Simulation summary

WCrTa (space group No. 115); DFT-r2SCAN; electronic DOS in a window of about ±0.4 eV centered on the Fermi energy 0.845 states/eV per atom